Computed values

In₂Sr, (10-10)-cut slab, thickness of about 9 Å, with substitution of the outermost In by Mg | PBEsol | computed band gap 0.00 eV
CNNbTa in Cm | LDA | computed band gap 0.00 eV